{"formula": "HfTaNi4Si4", "sg": "Cmmm, no. 65", "case": "under 5 GPa pressure", "xc": "DFT (r2SCAN)", "longest Ta bond length in the first coordination shell [Å]": 3.027, "relative volume variation [%]": -2.324}
{"formula": "HfTaNbC2", "sg": "Imm2", "xc": "DFT (r2SCAN)", "longest Ta bond length in the first coordination shell [Å]": 2.184}
{"formula": "γ-TaNO", "case": "-4.5% [001] uniaxial strain", "xc": "DFT (r2SCAN)", "longest Ta bond length in the first coordination shell [Å]": 2.316, "average lateral strain [%]": 1.443}
{"formula": "LaYTa2O8", "sg": "P2, no. 3", "case": "(001) plane strained biaxially by -1.2%", "xc": "DFT (r2SCAN)", "longest Ta bond length in the first coordination shell [Å]": 2.239, "lattice strain perpendicular to the (001) planes [%]": 0.916}